Simulation summary

Q: What does RPBE give for Ru self-diffusion along the Σ13 (31-40)[0001] symmetric tilt grain boundary in hcp Ru (remark: the same calculation in r2SCAN missed its lab check)?
A: The vacancy formation energy E_v^f (Ru) is 1.33 eV and the E^f_SIA (Ru) is 1.90 eV.